Calculations on a neutral C monovacancy (V_{C}) in Si3CGe2 (Imm2, No. 44) (30-atom cell, from the pure elements) with r2SCAN yield an energy of formation of 1.30 eV.

Calculations on the (010) surface of InBiS2 (P21/m, No. 11) (11.1 Å film) with PET-OMAD-S (machine-learned potential) yield an E_surf of 0.31 J/m^2.

Calculations on the (11-20) surface of RuCo2Ag (P3m1) (3.9 Å film) with PBEsol+DMFT yield a largest paramagnetic-state d-shell local moment at long times of 1.738 Bohr magnetons and a largest instantaneous d-shell magnetic moment of 1.914 Bohr magnetons.

Calculations on a neutral As monovacancy (V_{As}) (site 2 of 4) in In6NPAs4 (C2, No. 5) (36-atom cell, from the pure elements) with r²SCAN+D4 yield an energy of formation of 2.61 eV.

With BEEF-vdW, we obtain for the (10-10) surface of TaNiSi (P-62m, No. 189) (15.9 Å film) a work function φ of 4.14 eV.

Calculations on an Ag-for-Rh substitution (Ag_{Rh}) (next to 6 Sc and 2 Zr) in Sc5ZrRh6 (C2/m, No. 12) (1 in 18) with BEEF-vdW yield a near-Fermi-level density of states (DOS, window half-width ≈ 0.4 eV) of 0.592 states/eV per atom.

With HSE06, we obtain for an Au-for-Cu substitution (Au_{Cu}) in MgCuIn4 (I4/mcm, No. 140) (1 in 4) a near-Fermi-level density of states (DOS, window half-width ≈ 0.4 eV) of 0.251 states/eV per atom.

Calculations on the (110) surface of Nb5Mn (P4/mmm, No. 123) (9.0 Å film) with HISS (remark: doubtful: it includes the strain energy of another functional's geometry) yield an E_surf of 2.64 J/m^2.